With PET-MAD-S 1.6 (machine-learned potential), we obtain for Fr2LuAgI2Br4 (I4/mmm) an E_f of -1.76 eV/atom.

With SevenNet-0 (machine-learned potential), we obtain for rhombohedral HfZr3Ni2Ga6 (R3m) an E_f of -0.55 eV/atom.

With HSE06, we obtain for tetragonal SmIr2Ge2 (I4/mmm) a cell volume per atom of 18.5 Å³/atom.

Calculations on CaMgTe2 (P4/mmm) with PBEsol yield a K_0 of 44 GPa.

Calculations on Zn2SeTe (Pmc21) with HLE17 yield a theoretical E_gap of 1.94 eV. In the lab, ZnSe0.5Te0.5 (alloy, F-43m) shows a band gap of 2.12 eV.

Calculations on tetragonal B2NP (I-42d) (under 3 GPa pressure) with AM05 yield a cell volume per atom of 8.5 Å³/atom.

Calculations on Al5As4Sb (I-4) with MGGAC yield a theoretical E_gap of 2.19 eV.

With r²SCAN-L, we obtain for monoclinic Mg3CdO2S2 (C2) a theoretical E_gap of 2.13 eV.